Task: estimate the HSE06 result for Mn on Hf's site in Li2HfO3 (C2/c) (remark: further charges may be stable).
Answer: (0/+) charge transition level above the VBM 0.12 eV, (0/+) charge transition level below the CBM 5.90 eV, (−/0) charge transition level above the VBM 2.66 eV, (−/0) charge transition level below the CBM 3.35 eV, (2−/−) charge transition level above the VBM 3.62 eV and (2−/−) charge transition level below the CBM 2.40 eV

Q: What does r2SCAN with HSE06 band edges give for the point defect Hᵢ in LiZn(CO₃)(OH) (Pmn2₁)?
A: The (−/+) charge transition level above the VBM is 3.71 eV and the (−/+) charge transition level below the CBM is 2.22 eV.

Task: estimate the r2SCAN with HSE06 band edges result for vanadium replacing Si in α-Si₃N₄ (Wyck. 6c, x/a = 0.08, y/b = 0.51, z/c = 0).
Answer: (0/+) charge transition level above the VBM 1.81 eV, (0/+) charge transition level below the CBM 4.32 eV, (−/0) charge transition level above the VBM 3.06 eV, (−/0) charge transition level below the CBM 3.08 eV, (2−/−) charge transition level above the VBM 5.74 eV and (2−/−) charge transition level below the CBM 0.40 eV

Task: estimate the HSE06 result for a nearest-neighbor Ti_Hf–V_Hf pair in HfO₂ (Pca2₁) (remark: Ti_Hf–v_Hf(-5) may not be converged; Ti_Hf–v_Hf(-6) may not be converged; Ti_Hf–v_Hf can rearrange into a lower defect).
Answer: (6−/5−) charge transition level above the VBM 5.78 eV and (6−/5−) charge transition level below the CBM 0.30 eV

Q: What does r2SCAN with HSE06 band edges give for F vacancy in RbSbBrF3 (P-1) (site 2i at 0.22 0.26 0.7)?
A: The (0/+) charge transition level above the VBM is 2.63 eV, the (0/+) charge transition level below the CBM is 2.14 eV, the (−/0) charge transition level above the VBM is 2.96 eV and the (−/0) charge transition level below the CBM is 1.81 eV.

Q: What does HSE06 give for the point defect F_Te in InTe (R3m) (site at 0 0 0.49, multiplicity 3, Wyckoff letter a)?
A: The (−/+) charge transition level above the VBM is 0.40 eV and the (−/+) charge transition level below the CBM is 0.61 eV.

Q: What does HSE06 give for the point defect F_O in MgAl₂TiO₆ (R3) (9b position, fractional coordinates 0.06, 0.7, 0.28) (remark: further charges may be stable)?
A: The (0/+) charge transition level above the VBM is 4.07 eV and the (0/+) charge transition level below the CBM is 1.17 eV.

Task: estimate the r2SCAN+rVV10 with HSE06 band edges result for Se vacancy in AgAlTeSe (I212121).
Answer: (0/2+) charge transition level above the VBM 0.51 eV, (0/2+) charge transition level below the CBM 1.56 eV, (−/0) charge transition level above the VBM 1.66 eV and (−/0) charge transition level below the CBM 0.41 eV